Calculated properties

ZrO$_2$ (T phase, P42/nmc symmetry), polar-phase (111) in-plane lattice, ε$_∥$ = -1%, this phase in its lowest-energy epitaxial orientation by r²SCAN+rVV10 → average Born effective charge of Zr 5.45 e, average Born effective charge of O -2.73 e